Computed values

When gaseous MoF5(NH2) is calculated with PBE0-D3(BJ), the shortest Mo–F bond distance between the central atom and a ligand is 1.827 Å, the longest Mo-F bond length, centre to ligand is 1.849 Å, the distance from the central Mo to the ligand N atom is 1.913 Å, the intrinsic atomic orbital charge on the central Mo is 2.22 e and the central-atom Mo charge from Bader charge analysis is 3.14 e.